Calculated properties

Task: estimate the transition-state theory on rev-vdW-DF2//r2SCAN+rVV10 result for the ligand transfer F* + AlCl(CH3)2 → Cl* + AlF(CH3)2, which hands Cl to a top Al atom (originally bonded to 3 O and 3 F; already with 1 Cl in place of as many F) on fluorinated α-Al2O3(0001) with 15.3 F/nm² (1.37 nm² surface cell) (remark: r2SCAN+rVV10 missed its lab check on barriers; a lower path may exist; a surface atom is also pulled from its site; the products lie above the transition state).
Answer: log10 of the gas-surface reaction rate per open site in s⁻¹ at 1 Torr and 150 °C, gas phase as the initial state -13.8, log10 of the gas-surface reaction rate per open site in s⁻¹ at 1 Torr and 250 °C, gas phase as the initial state -11.2, log10 of the gas-surface reaction rate per open site in s⁻¹ at 1 Torr and 350 °C, gas phase as the initial state -9.4, log10 of the unimolecular rate constant in s⁻¹ at 150 °C, adsorbed state to transition state -5.0, log10 of the unimolecular rate constant in s⁻¹ at 250 °C, adsorbed state to transition state -1.8 and log10 of the unimolecular rate constant in s⁻¹ at 350 °C, adsorbed state to transition state 0.4